Calculated properties

| crystal | space group | system | theory | calculated direct band gap [eV] |
|---|---|---|---|---|
| AlNaH4 | I4_1/a, No. 88 | (101) surface, film 4.5 angstroms in thickness | HISS | 6.607 |
| Ba2AuN | R-3m | (11-20) surface, 14.0 Å film | r²SCAN | 0.710 |
| Sn2CaTe3 | Immm, No. 71 | (100) surface, film 11.2 angstroms in thickness | HSE03 | 0.553 |
| Al4InAs4Sb | R3m, No. 160 | (11-20) surface, film 6.2 angstroms in thickness | GGA-PBEsol | 0.178 |
| Zn2Pb3S2Te3 | Cm, No. 8 | (010) surface, film 4.1 angstroms in thickness | HISS+SOC | 1.927 |
| ZrCu2S3 | C2/m, No. 12 | (001) surface, film 12.8 angstroms in thickness | BEEF-vdW | 0.666 |
| Pb3S2Se | Immm, No. 71 | - | WC | 0.287 |
| ZnCdTe2 | Pmc2_1, No. 26 | (010) surface, film 7.7 angstroms in thickness | GW (G₀W₀@r2SCAN) | 3.168 |